Compound	Symmetry	System	Theory	Remark	ω_max(Γ) [cm-1]
tetragonal OsIrGe	#129	-	SevenNet-l3i5 (machine-learned potential)	without LO-TO splitting	296
cubic VN (vanadium mononitride)	#216	-	DFT-LDA	without LO-TO splitting	572
orthorhombic RuTaO₄	#65	-	MACE-MPA-0 (machine-learned potential)	without LO-TO splitting	641
CuPt-ordered In₂PAs	#160	uniaxially strained by +1% along [0001], zero transverse strain	r2SCAN meta-GGA	without LO-TO splitting	299
monoclinic Pt₃Hg₃In₂	#6	-	PET-OMat-S (machine-learned potential)	without LO-TO splitting	184
hexagonal CaCdAsBr	#187	-	GGA-PBE	without LO-TO splitting	211
half-Heusler TiPtGe	#216	(111) biaxial strain, ε = +0.5%	PET-MAD-S 1.6 (machine-learned potential)	without LO-TO splitting	249
C11b NbSi2	I4/mmm	-	optB88-vdW	without LO-TO splitting	314
monoclinic Ga₄P₂AsSb	#8	-	PET-MAD-S 1.6 (machine-learned potential)	without LO-TO splitting	346
rhombohedral CsBiF₆ (caesium hexafluorobismuthate)	#148	(0001) biaxial strain, ε = +1%	GGA-PBE	without LO-TO splitting	510
trigonal GaAl₂P₃	#156	lattice parameters set to GaAl₂As₃ values	GGA-PBEsol	without LO-TO splitting	386
orthorhombic Sr₂ScNbO₆	#38	-	MACE-MPA-0 (machine-learned potential)	without LO-TO splitting	764
cubic LiAg₂Ge	#225	-	r2SCAN meta-GGA	without LO-TO splitting	310
cubic Cs₂SnBr₆ (cesium tin(IV) bromide)	#225	lattice parameters set to Cs₂SnI₆ values	DFT-LDA	without LO-TO splitting	205
trigonal HfSe₂ (hafnium(IV) selenide)	#164	lattice parameters set to HfS₂ values	vdW-DF2	without LO-TO splitting	217
orthorhombic Au₂GeS₃	#43	-	PET-OMat-S (machine-learned potential)	without LO-TO splitting	355
D022 vanadium trialuminide	-	(001) biaxial strain, ε = +2.4%	GGA-PBEsol	without LO-TO splitting	355
hexagonal ZrCo₆Ge₃Si₃	#187	-	SevenNet-0 (machine-learned potential)	without LO-TO splitting	462
ScTlSe2	R-3m	-1.2% uniaxial strain along [0001]	PET-OMat-S (machine-learned potential)	without LO-TO splitting	252
HfNBr (hafnium nitride bromide)	-	2D sheet	PET-OMat-S (machine-learned potential)	without LO-TO splitting	658
trigonal HfSSe	#156	under +1.5% shear between [1-100] and [11-20]	DFT-LDA	without LO-TO splitting	311
L12 trinickel silicide	-	-	GGA-PBE	without LO-TO splitting	318
tetragonal LiZnPTe₄	#82	-	GGA-PBEsol	without LO-TO splitting	352
Al2S3	R-3	-	CHGNet 0.3.0 (machine-learned potential)	without LO-TO splitting	425